Calculated properties

A C atom (in a molecule with no bond to the surface; bonded to 3 H and O) of intact adsorbed Hf(MeCp)2Me(OMe) on a-SiO<sub>2</sub> (4.1 Si-CH<sub>3</sub>/nm²) (at a coverage of 0.69/nm²) was studied in r²SCAN ΔSCF on r²SCAN+rVV10 geometries (remark: not checked against measurements; one small patch, and a learned potential made the glass), where its core-level C 1s binding-energy shift (relative to C bonded to 3 H and O in gaseous Hf(MeCp)2Me(OMe)) equals -0.83 eV, its initial-state part of the C 1s shift (relative to C bonded to 3 H and O in gaseous Hf(MeCp)2Me(OMe)) equals -0.23 eV and its final-state (screening) part of the C 1s shift (relative to C bonded to 3 H and O in gaseous Hf(MeCp)2Me(OMe)) equals -0.60 eV.